Simulation summary

r2SCAN+rVV10 predicts that C16H12Cl2O3 [Cc] has a hole mass (along c) of 26 m_e.